[r²SCAN] Hg3Zn5S6Se2 (P3m1), -1.6% biaxial strain in the (0001) plane: strain-induced change in total energy = 4.176 meV per atom, average in-plane stress (tensile positive) = -1.809 GPa
[PBEsol+SOC] Cr₄Zn₂CN (P3̄m1): DOS near E_F (about ±0.2 eV) = 0.801 states/eV per atom
[SevenNet-0 (machine-learned potential)] MnAu₅Ag₂ (I4/mmm): C44 = 4.09 GPa, VRH Poisson's ratio = 0.476, polycrystalline longitudinal sound velocity = 2.776 km s⁻¹, v_t (polycrystal) = 0.590 km s⁻¹, θ_D from elastic constants = 77.34 K
[HSE06+D3] C₄Br₂F₆Te (C2/c), at 4.5 GPa: theoretical bandgap = 3.3 eV